Calculated properties

Calculations on the aqueous cleavage of the Si-C bond of Si(OH)3-C2H5 (a cluster model of a low-k film, as made or after a plasma) by OH⁻ (extra explicit waters: 3, etchant: 1 M, mechanism: associative) with PBE0-D3(BJ)/SMD//B3LYP-D4 (remark: this method missed its lab check) yield a maximum Gibbs energy rise from the reactants or any minimum to a later transition state at 25 °C of 139.9 kJ mol⁻¹ and a log₁₀(k_TST/s⁻¹) per bond (25 °C, [etchant] = 1 M) of -11.7. With LC-ωPBE-D3(BJ)/SMD//B3LYP-D4, we obtain for the breaking of the P–F bond in aqueous [PH(O)₂-F]⁻ by the OH⁻ ion (direct mechanism with no adduct intermediate, 3 additional explicit waters, etchant concentration 1 mol/L) (remark: this method missed its lab check; continuum solvation is poor at so high a charge) a maximum Gibbs energy rise from the reactants or any minimum to a later transition state at 25 °C of 87.2 kJ mol⁻¹ and a log₁₀(k_TST/s⁻¹) per bond (25 °C, [etchant] = 1 M) of -2.5. With PBE0-D3(BJ)/SMD//B3LYP-D4, we obtain for the cleavage by aqueous HF₂⁻ of the P–O bond in the PSG cluster model PO(OH)₂-OSi(OH)₃ (extra explicit waters: 3, etchant: 1 M, mechanism: associative) (remark: this method missed its lab check) a maximum Gibbs energy rise from the reactants or any minimum to a later transition state at 25 °C of 114.8 kJ mol⁻¹ and a log₁₀(k_TST/s⁻¹) per bond (25 °C, [etchant] = 1 M) of -7.3. Calculations on the Si–Cl cleavage reaction of Si(OH)₃-Cl with HF₂⁻ in water (3 added explicit waters, c(etchant) = 1 mol/L, direct no-adduct path instead of the lowest path located) with ωB97M-V/SMD//B3LYP-D4 (remark: this method missed its lab check) yield a maximum Gibbs energy rise from the reactants or any minimum to a later transition state at 25 °C of 32.6 kJ mol⁻¹. With ωB97M-V/SMD//B3LYP-D4, we obtain for the aqueous cleavage of the Si-N bond of Si(OH)2-NH in the ring Si(OH)2NH(SiH2NH)3 (a cluster model of silicon nitride) by F⁻ (3 further explicit waters, etchant at 1 mol/L, associative path) (remark: this method missed its lab check; ωB97M-V's Si-N barriers are far below those from measured etch rates) a maximum Gibbs energy rise from the reactants or any minimum to a later transition state at 25 °C of 75.2 kJ mol⁻¹, a log₁₀(k_TST/s⁻¹) per bond (25 °C, [etchant] = 1 M) of -0.4 and an Eyring log(k_2/M⁻¹ s⁻¹) per bond at 25 °C and infinite dilution of -0.4. Calculations on aqueous In-O scission with H₂O₂ as the etching species (no O-O cleavage, In(OH)F(H₂O)-OIn(OH)₂(H₂O) cluster for In₂O₃) (1 M etchant, 3 extra explicit solvent waters, competing path to the lowest found, bond from metal to incoming group forms first) with PBE0-D3(BJ)/SMD//B3LYP-D4 (remark: this method missed its lab check; the metal has fewer neighbors than in many solids, so may react far more easily than its film; the metal may hold too few waters; ωB97M-V's barriers on metals are below measured ones; forms with a further bridge, which can be much lower, were left out) yield a maximum Gibbs energy rise from the reactants or any minimum to a later transition state at 25 °C of 44.3 kJ mol⁻¹. With ωB97M-V/SMD//B3LYP-D4, we obtain for the aqueous cleavage of the Si-N bond of Si(OSiH3)(NH2)2-NHSiH3 (a cluster model of silicon oxynitride) by HF (3 further explicit waters, etchant at 1 mol/L, an alternative to the lowest path found, associative path) (remark: this method missed its lab check; ωB97M-V's Si-N barriers are far below those from measured etch rates) a maximum Gibbs energy rise from the reactants or any minimum to a later transition state at 25 °C of 76.5 kJ mol⁻¹. Calculations on the aqueous cleavage of the Si-O bond of Si(CH3)3-OSi(OH)3 (a cluster model of a silylated oxide or low-k film) by acid hydrolysis with H3O⁺ (3 further explicit waters, etchant at 1 mol/L, direct path with no adduct) with DLPNO-CCSD(T)/CBS//B3LYP-D4 plus ωB97M-V/SMD solvation (remark: this method missed its lab check; probably too high, as the hydronium must stay beside the bond) yield a maximum Gibbs energy rise from the reactants or any minimum to a later transition state at 25 °C of 100.8 kJ mol⁻¹ and a log₁₀(k_TST/s⁻¹) per bond (25 °C, [etchant] = 1 M) of -4.9.